DFT results

The reaction H2S(g) → SH* + H* (dissociative adsorption; SH goes to the In atom and H to the P atom) at two top atoms that face each other across a trough (bare In and bare P) on bare (110) face of InP (in-plane supercell area of 1.47 nm²) was studied in r²SCAN+rVV10, where its final-state S–In bond length (new bond) equals 2.47 angstrom and its final-state H–P bond length (new bond) equals 1.42 angstrom.